First-principles data

crystal & space group & case & functional & remark & surface energy γ [J m⁻²] \\
\hline
In$_{2}$GaAs$_{2}$Sb & #44 & (0 1 0) slab, 19.6 Å thick film & SevenNet-0 (machine-learned potential) & - & 0.46 \\
Li2AuAlAs2 & R3m & (11-20) surface, 8.5 Å film & DFT-PBEsol & - & 0.39 \\
Al$_{2}$PAs & #156 & (11$\bar{2}$0) slab, 11.9 Å thick film & DFT-PBEsol & doubtful: it includes the strain energy of another functional's geometry & 0.79 \\
HfTiO4 & P21 & (001) surface, 5.0 Å film & DFT-PBEsol & - & 2.53 \\